* Mn atom dissolved interstitially in amorphous SiO2, charge +2, mean over cells' lowest sites: r2SCAN meta-GGA (remark: this method missed its lab check; a learned potential made the glass) d_min(Mn–X), X = any neighbouring atom 2.08 Å